DFT results

Task: estimate the r2SCAN meta-GGA result for the Zr_Hf defect (site 2 of 2) in Hf3Ta4C7 (P-1) (sublattice concentration 1/6).
Answer: density of states within about 0.4 eV of the Fermi level 0.258 states/eV per atom

Task: estimate the HSE06 hybrid DFT result for CrNi7 (P-6m2) (remark: doubtful: the cell isn't fully relaxed).
Answer: density of states within about 0.4 eV of the Fermi level 0.331 states/eV per atom, spin polarisation near the Fermi level -21.45 % and largest spin moment on one atom 3.699 μB

Task: estimate the DFT (PBEsol) result for Al3NAsSb (Cm).
Answer: density of states within about 0.4 eV of the Fermi level 0.213 states/eV per atom

Q: What does r2SCAN meta-GGA give for the Au_Fe defect (site 2 of 4) in Fe13Ge3 (Pm-3m) (sublattice concentration 1/26)?
A: The density of states within about 0.4 eV of the Fermi level is 0.757 states/eV per atom, the spin polarisation near the Fermi level is -53.28 % and the largest spin moment on one atom is 2.875 μB.

Q: What does PBEsol+SOC give for the Mo_Al defect in B2 ruthenium aluminide (sublattice concentration 1/16)?
A: The density of states within about 0.4 eV of the Fermi level is 0.708 states/eV per atom.

Q: What does DFT (PBEsol) give for the La_Nb defect in cubic triniobium tin (sublattice concentration 1/24)?
A: The density of states within about 0.4 eV of the Fermi level is 1.104 states/eV per atom.

Task: estimate the r2SCAN+D3(BJ) result for ordered Zr0.5Ti0.5Te2 (P2/m).
Answer: density of states within about 0.4 eV of the Fermi level 0.382 states/eV per atom

Q: What does DFT (PBEsol) give for Hf2Fe2IrRhIn2 (P-4m2)?
A: The density of states within about 0.4 eV of the Fermi level is 0.433 states/eV per atom.